Calculated properties

Calculations on Br6K2MgV (P2_1/c, #14) with r2SCAN+U+rVV10 yield a formation energy of -1.65 eV per atom. With DFT (r2SCAN), we obtain for MgNiRh14 (P4/mmm, #123) a formation energy of -0.04 eV per atom. Calculations on Ba5P (P4/mmm, #123) with DFT (r2SCAN) yield a formation energy of -0.45 eV per atom. Calculations on Sr4Mg3Ga (P4/mmm) with DFT (r2SCAN) yield a formation energy of -0.14 eV per atom. Calculations on BiLaSe4Tl2 (P2/m, #10) with r2SCAN+rVV10 yield a formation energy of -1.07 eV per atom. Calculations on B12EuH12 (P31c, #159) with DFT (r2SCAN) yield a formation energy of -0.38 eV per atom. Calculations on CdCl6GeRb2 (Fm-3m, #225) with r2SCAN+rVV10 yield a formation energy of -1.66 eV per atom. With DFT (r2SCAN), we obtain for Ga3NiRu2Sc3 (P-62m, #189) a formation energy of -0.61 eV per atom. Calculations on CuFeRh2 (P4/mmm, #123) with DFT (r2SCAN) yield a formation energy of -0.09 eV per atom. With r2SCAN+rVV10, we obtain for Al4Br4La5 (I4/mcm, #140) a formation energy of -1.28 eV per atom. Calculations on HgInSeCl (P3m1) with r2SCAN+rVV10 yield a formation energy of -0.65 eV per atom. Calculations on LaMg4Sc (Cm, #8) with DFT (r2SCAN) yield a formation energy of -0.01 eV per atom.